Calculated properties

amorphous InGaZnO4 (a-InGaZnO4), In atom (bonded to 5 O and 1 H; to 6 O without the defect; 2.32 Å from the defect) at an O vacancy holding two H (charge +2; as one H on metal and a hydroxyl; the missing O was bonded to 3 In and 1 Zn; nearest metals In at 1.8 Å, Zn at 2.0 Å, In at 2.4 Å, In at 2.6 Å and Ga at 3.5 Å) | LAK on r2SCAN geometries (remark: such values missed their lab check, which had only other elements; a learned potential made the glass; includes a lasting rearrangement of the glass) | quadrupole coupling C_Q of ¹¹⁵In -193 MHz